Computed values

compound  symmetry  case  functional  remark  result  measured
Na3Al3W2O12  Ia-3d  -  r2SCAN  -  volume per atom 11 Å³ per atom  -
CuLi₂Sb  F4̄3m, no. 216  -  PBEsol  -  E_f -0.4 eV per atom  -
CoMnP₄(101)  P2₁2₁2, no. 18  no spin  r2SCAN  -  surface energy 2.0 J/m2  -
LiBC (lithium borocarbide)  P6₃/mmc, no. 194  -  r2SCAN, of the electrons alone, at long wavelengths  -  optical anisotropy Δn 0.554; refractive index (RI) 3.181  -
VMgN₂  R3̄m, no. 166  -  PBEsol  the magnetic order is undecided  magnetization M 0.1 μ_B/atom  -
Sc15Ti16N32  P-4m2  wavelength: 633, thickness: 10  r2SCAN, for the best-conducting or the mean polarisation  -  lowest plasmon energy for the electric field along the most conductive direction or averaged over directions 1.82 eV  -
YNaB₈  Cmmm, no. 65  spin-orbit: if heavy  phonons alone in r2SCAN, at 300 K  -  phonon contribution to the electrical resistivity at room temperature 28.62 uOhm cm; r2SCAN electron mean free path at room temperature, including any spin-orbit correction 12.4 nm  -
GePoO4  I41/a  -  r2SCAN  -  modulus of rigidity (G) 73 GPa; E 194 GPa  -
MnV2F6  C2/m  temperature: 300  HSE06  without scattering by spins  lattice contribution to the thermal conductivity at room temperature, maximum over all directions (Boltzmann transport, HSE06) 15.49 W/(m K); directionally averaged lattice thermal conductivity κ_L of the isotopically pure crystal at room temperature from the HSE06 phonon BTE 9.10 W/(m K); phonon thermal conductivity along a at room temperature from the BTE with HSE06 force constants 6.65 W/(m K); κ_L along b at room temperature (BTE, HSE06) 15.49 W/(m K); lattice thermal conductivity along the c axis at room temperature (BTE, HSE06) 5.35 W/(m K)  -
Heusler TiFe₂Si  -  temperature: 900, bands: hse06, carriers: holes, doping: 19  strained cells' stresses (r2SCAN)  -  AMSET input longitudinal modulus 480 GPa  -
ordered Ta₁.₂₅Nb₀.₇₅O₃(0001)  P321, no. 150  -  r2SCAN  may be polar  surface energy 0.4 J/m2  -
MoZr₄  C2/m, no. 12  -  r2SCAN  -  theoretical density 7.15 g/cc; ΔE vs. competing phases 102 meV atom⁻¹; energy of cohesion 5.62 eV per atom; D(E_F) 0.97 per eV per atom  -
W₇Ti  P4/mmm, no. 123  -  the Boltzmann equation for a metal (on r2SCAN's electron-phonon coupling, with PBEsol's spin-orbit correction)  -  r2SCAN electron mean free path at room temperature, including any spin-orbit correction 24.2 nm; phonon-limited electrical resistivity at room temperature (r2SCAN, including any spin-orbit correction) 5.80 uOhm cm; r2SCAN resistivity of a square wire of width 8 nm at room temperature, including any spin-orbit correction 21.6 uOhm cm; Drude relaxation time at room temperature (r2SCAN, with any spin-orbit correction) 25.9 fs; resistivity anisotropy ρ_max/ρ_min (r2SCAN, with any spin-orbit correction) 1.06; electrical resistivity due to phonon scattering at room temperature in the direction of highest conductivity (r²SCAN plus any spin-orbit coupling correction) 5.58 uOhm cm  -
Al₂TeS₄  I4/m, no. 87  -  r2SCAN  -  E_f -0.9 eV per atom  -
GaAl3As4  P3m1  -  HSE06  -  computed energy gap 1.9 eV  Ga0.25Al0.75As (alloy, F-43m): band gap = 2.0 eV (300 K, indirect, Schottky barrier photoresponse)
PtCoW  Imm2, no. 44  -  PBEsol  -  E_f -0.2 eV per atom  -